According to HSE06, a (101)-oriented slab of Sc<sub>2</sub>ZrGa<sub>2</sub> (~12 Å thick, indexed on the ordered crystal's axes, outermost Ga replaced by In) has an average DOS within approximately ±0.2 eV of the Fermi level of 0.676 states/eV per atom.